Al4Cu2NiCoPt2 (Cm) was studied in r²SCAN, where its mean interatomic distance between nickel and its 11 nearest neighbouring atoms equals 2.580 Å and its mean interatomic distance between cobalt and its 11 nearest neighbouring atoms equals 2.562 Å.